SrAlGeH (No. 156), at 600 K by DFT-r2SCAN → upper cut-off frequency enclosing 50% of the integrated spectral thermal conductivity κ(ω) 73 cm-1, upper cut-off frequency enclosing 90% of the integrated spectral thermal conductivity κ(ω) 136 cm-1
K<sub>2</sub>Mn<sub>3</sub>V<sub>2</sub>O<sub>8</sub>(CO<sub>3</sub>) (No. 176), at 600 K by r2SCAN+U → upper cut-off frequency enclosing 50% of the integrated spectral thermal conductivity κ(ω) 64 cm-1, upper cut-off frequency enclosing 90% of the integrated spectral thermal conductivity κ(ω) 252 cm-1
ScOF (No. 14), at 600 K by DFT-r2SCAN → upper cut-off frequency enclosing 50% of the integrated spectral thermal conductivity κ(ω) 108 cm-1, upper cut-off frequency enclosing 90% of the integrated spectral thermal conductivity κ(ω) 394 cm-1
LiAgGa2Te4 (I-4), at 300 K by r2SCAN+rVV10 → upper cut-off frequency enclosing 50% of the integrated spectral thermal conductivity κ(ω) 25 cm-1, upper cut-off frequency enclosing 90% of the integrated spectral thermal conductivity κ(ω) 62 cm-1